Computed values

Compound  System  Theory  Remark  Core-level C 1s binding-energy shift (relative to C bonded to 3 H and N in gaseous Sn(iPr)(NMe2)3) [eV]  Initial-state part of the C 1s shift (relative to C bonded to 3 H and N in gaseous Sn(iPr)(NMe2)3) [eV]  Final-state (screening) part of the C 1s shift (relative to C bonded to 3 H and N in gaseous Sn(iPr)(NMe2)3) [eV]
(101)-oriented α-cristobalite SiO2 with a single-silanol surface concentration of 4.9 × 10¹⁴ cm⁻²  C atom (in C9H27N3Sn; bonded to 3 H and N; one of 6 alike) of reacted Sn(iPr)(NMe2)3 (turned into C9H27N3Sn (with H2 from the slab, on O)), adsorption density 0.61 nm⁻²  r2SCAN ΔSCF on r2SCAN+rVV10 geometries  not checked against measurements; other products may be lower  0.85  1.39  -0.54